Simulation summary

Rb3MnNp2Te6 (C2/m) was studied in r2SCAN+rVV10, where its number of electrons in occupied 4p states per Rb atom equals 6.0, its band center ε_4p − EF of occupied Rb states equals -11.61 eV, its number of electrons in occupied 3d states per Mn atom equals 5.3, its band center ε_3d − EF of occupied Mn states equals -3.44 eV, its number of electrons in occupied 6d states per Np atom equals 2.1 and its number of electrons in occupied 5f states per Np atom equals 4.1.
Ba2Au5In3 (P-4m2) was studied in r2SCAN, where its number of electrons in occupied 5p states per Ba atom equals 6.0, its band center ε_5p − EF of occupied Ba states equals -13.83 eV, its number of electrons in occupied 5d states per Au atom equals 9.8, its band center ε_5d − EF of occupied Au states equals -4.29 eV, its number of electrons in occupied 5s states per In atom equals 1.2 and its band center ε_5s − EF of occupied In states equals -5.75 eV.